Computed values

Task: estimate the G0W0@ωB97X-D3(BJ)//ωB97X-D3(BJ) result for gaseous Nb(OMe)2 (name: dimethoxoniobium) (remark: not checked against measurements).
Answer: binding energy of occupied level 7, counted from the highest, with levels of like energy grouped 16.2 eV, binding energy of occupied level 8, counted from the highest, with levels of like energy grouped 21.7 eV, binding energy of occupied level 9, counted from the highest, with levels of like energy grouped 22.2 eV, binding energy of occupied level 10, counted from the highest, with levels of like energy grouped 29.7 eV, binding energy of occupied level 11, counted from the highest, with levels of like energy grouped 30.4 eV and binding energy of occupied level 12, counted from the highest, with levels of like energy grouped 38.4 eV

Q: What does G0W0@ωB97X-D3(BJ)//ωB97X-D3(BJ) give for gaseous Rh(hfac)(C2H4) (name: (ethylene)(hexafluoroacetylacetonato)rhodium) (remark: not checked against measurements)?
A: The binding energy of occupied level 7, counted from the highest, with levels of like energy grouped is 12.0 eV, the binding energy of occupied level 8, counted from the highest, with levels of like energy grouped is 12.5 eV, the binding energy of occupied level 9, counted from the highest, with levels of like energy grouped is 13.3 eV, the binding energy of occupied level 10, counted from the highest, with levels of like energy grouped is 14.3 eV, the binding energy of occupied level 11, counted from the highest, with levels of like energy grouped is 14.9 eV and the binding energy of occupied level 12, counted from the highest, with levels of like energy grouped is 15.1 eV.

Q: What does G0W0@ωB97X-D3(BJ)//ωB97X-D3(BJ) give for gaseous Nb(NtBu)(NEt2)2 (name: (tert-butylimido)bis(diethylamido)niobium) (remark: not checked against measurements)?
A: The binding energy of occupied level 7, counted from the highest, with levels of like energy grouped is 11.2 eV, the binding energy of occupied level 8, counted from the highest, with levels of like energy grouped is 11.7 eV, the binding energy of occupied level 9, counted from the highest, with levels of like energy grouped is 11.7 eV, the binding energy of occupied level 10, counted from the highest, with levels of like energy grouped is 12.1 eV, the binding energy of occupied level 11, counted from the highest, with levels of like energy grouped is 12.5 eV and the binding energy of occupied level 12, counted from the highest, with levels of like energy grouped is 12.8 eV.

Q: What does G0W0@ωB97X-D3(BJ)//ωB97X-D3(BJ) give for gaseous HfCl(OH) (name: chloro(hydroxo)hafnium) (remark: not checked against measurements; the spin-orbit correction may lower a closed shell slightly too much)?
A: The binding energy of occupied level 7, counted from the highest, with levels of like energy grouped is 30.5 eV.